Simulation summary

Ge dangling bond (backed by three Si) with N in place of the Ge near the interface of SiO2 on relaxed Si0.75Ge0.25(001), in the Si0.75Ge0.25, 0.6 Å away from interface 2 by DFT (r2SCAN) (remark: one site in one model; shallow levels aren't counted) => charge state stable throughout the band gap of Si0.75Ge0.25 0.00 e